Computed values

crystal; space group; functional; result
WPtSe₂Te₂; P3̄m1; r2SCAN+rVV10; "density 9.130 g/cm³; mean distance to the nearest neighbour 2.621 Å; lattice constant a 3.645 Å; lattice constant c 12.52 Å; mean distance from the W site to its 6 nearest neighbours 2.743 Å"
YAuO₂; P6₃/mmc; PBEsol; "density 8.163 g/cm³; mean distance to the nearest neighbour 2.071 Å; lattice constant a 3.534 Å; lattice constant c 11.96 Å; mean distance from the Au site to its 2 nearest neighbours 2.006 Å"